First-principles data

* KMgPO4 [P2_1/c, #14]: DFT (r2SCAN) elastic constant (C46) -3.2 GPa